* BaPtI6 [C2/c, no. 15], temperature: 300: Boltzmann equation in PET-OMAD, on a structure that the potential relaxed and DFT didn't average κL at 300 K (MLIP, BTE) 0.24 W/(m K), largest principal value of the lattice thermal conductivity tensor at 300 K (machine learning interatomic potential, phonon BTE) 0.31 W/(m K), lattice contribution to the thermal conductivity at 300 K, minimized over direction (Boltzmann equation, ML interatomic potential) 0.20 W/(m K), max/min LTC anisotropy at 300 K (MLIP-BTE) 1.51, orientation-averaged phonon thermal conductivity at 300 K excluding phonon-isotope scattering (BTE with MLIP force constants) 0.24 W/(m K), mean ratio of phonon linewidth to phonon frequency at 300 K from the Boltzmann equation with MLIP force constants 6.7 %